formula	case	functional	remark	result
reduced-density amorphous InGaZnO4 (ρ = 5.53 g cm⁻³)	In atom (bonded to 4 O and 1 H; to 4 O without the defect; 1.85 Å from the defect) at interstitial H (charge -1; as H on metal; nearest metals Zn at 1.7 Å, In at 1.9 Å, Ga at 3.1 Å, Ga at 3.4 Å and Zn at 3.4 Å)	r²SCAN	such values missed their lab check, which had only other elements; a learned potential made the glass; usually not the lowest form at this charge	quadrupole coupling C_Q of ¹¹⁵In 134 MHz; field-gradient asymmetry η 0.54
non-crystalline In2O3	In atom (bonded to 6 O at 2.08 to 2.33 Å), quenched sample no. 3, free of defects	LAK on r2SCAN geometries	such values missed their lab check, which had only other elements; a learned potential made the glass; the sign means little, as η is near 1	quadrupole coupling C_Q of ¹¹⁵In -241 MHz